Simulation summary

Within HSE06 on r2SCAN geometries, an O atom (bonded to 2 Ga; to 3 Ga without the defect; 2.14 Å from the defect) at interstitial H (charge +1; as a hydroxyl; nearest metals Ga at 2.5 Å, Zn at 2.7 Å, In at 2.8 Å, Ga at 3.4 Å and Ga at 3.4 Å) in amorphous phase of In-Ga-Zn-O with 1:3:2 cation stoichiometry (remark: such values missed their lab check; a learned potential made the glass; the sign means little, as η is near 1) is found to have a C_Q (e²qQ/h) of ¹⁷O of -6.33 MHz. The etch step (*Si)3Si• + CF3I(g) → (*Si)3SiI + CF3(g) (the dangling bond taking I from CF3I) on (111) surface of silicon with every outermost atom terminated by a single hydrogen atom (1.15 nm² cell) was studied in r2SCAN+rVV10, where its change in the slab's outward dipole per simulation cell on going from the unreacted surface to the saddle point equals -0.04 e Å, its Hirshfeld charge of the reacting Si in the TS equals 0.02 e, its Hirshfeld charge of the reacting C in the TS equals 0.23 e, its Hirshfeld charge of the reacting I in the TS equals 0.09 e and its Δμ per cell along the outward normal (final minus initial surface, any gaseous product removed) equals -0.10 e Å. Within ωB97M-V//ωB97X-D3(BJ), O atom loss from gaseous Ru(O)H2 to form RuH2 (remark: not checked against measurements) is found to have a BDE(0 K) of 4.83 eV. CH2NH(ads) → CH2(ads) + NH(ads) on mixed-terminated (Co/Si) CoSi(100) was studied in rev-vdW-DF2 (remark: this method missed its lab check), where its intrinsic activation energy of the surface step, from the adsorbed reactant equals 1.44 eV and its ETS relative to the gas-phase reactant equals -0.55 eV. Within transition-state theory on r2SCAN+rVV10, HfCl4 adsorbed on a full inhibitor layer of hexanethiol (bound by HexSH + OH* → C6H13S* + H2O; 4.2 per nm²) on amorphous HfO2 with 6.7 OH per nm² (1.19 nm² cell, gas at 10 Pa) (remark: not checked against measurements; one patch of a glass that a learned potential made; the adsorbed precursor has a lower state, perhaps behind a barrier; with estimated vibrations) is found to have a log10 of the equilibrium fractional coverage by the intact molecule at 250 °C, ignoring reactions of -7.0. the homogeneous gas-phase protolytic reaction between Pt(CH2CHCH2)2 and N2H4 producing Pt(CH2CHCH2)(NH2NH) and CH3CHCH2 was studied in CCSD(T)//ωB97X-D3(BJ) (remark: the same calculation in ωB97M-V missed its lab check on transition metals' reaction enthalpies), where its enthalpy change from reactants to products at 298 K equals 35.0 kJ mol⁻¹. Within scalar-relativistic ωB97M-V, an isolated pair of neutral Na and Zn atoms (lowest electronic state found, relative to the separate atoms) (remark: not checked against measurements) is found to have an interaction energy at a separation of 1 Å of 54.25 eV, an interaction energy at a separation of 1.1 Å of 34.54 eV, an interaction energy at a separation of 1.2 Å of 22.80 eV, an interaction energy at a separation of 1.3 Å of 15.63 eV, an interaction energy at a separation of 1.4 Å of 11.08 eV and an interaction energy at a separation of 1.5 Å of 8.091 eV. Within HSE06 on r2SCAN geometries, an O atom (bonded to 1 In, 1 Ga and 1 Zn; 2.58 Å from the defect) at an O vacancy holding one H (charge +1; as H on metal; the missing O was bonded to 2 In and 1 Ga; nearest metals Ga at 1.8 Å, In at 2.3 Å, In at 2.4 Å, Ga at 3.3 Å and Zn at 3.4 Å) in reduced-density amorphous InGaZnO4 (ρ = 4.75 g cm⁻³) (remark: such values missed their lab check; a learned potential made the glass) is found to have a C_Q (e²qQ/h) of ¹⁷O of 5.47 MHz.